First-principles data

[GFN1-xTB (tight binding)] rhombohedral Ga4Al3PAs6 [R3m], external pressure of 3 GPa: volume = 21.8 Å³/atom
[PBEsol] TaW2Mo2 [C2/m], +1.6% biaxial strain in the (001) plane: volume = 16.2 Å³/atom
[PBE] orthorhombic PtPdFe2 [Pmmm]: volume = 13.9 Å³/atom
[PBE] rhombohedral Ti2Si3C5 [R3m], +3% isotropic strain within the (0001) plane: volume = 12.1 Å³/atom